Simulation summary

rev-vdW-DF2 run on rhombohedral Si₂C₃ (space group R3m), at 1.5 GPa finished: volume = 9.7 Å³ per atom
DFT (LDA) run on rhombohedral TaNbCN (space group R3m), +3% equibiaxial strain in (11-20), other strain components zero finished: density of states within about 0.2 eV of the Fermi level = 0.299 states/eV per atom, mean Fermi velocity = 7.525 10⁵ m/s, energy relative to the unstrained cell = 43.25 meV/atom, mean in-plane stress, positive in tension = 20.26 GPa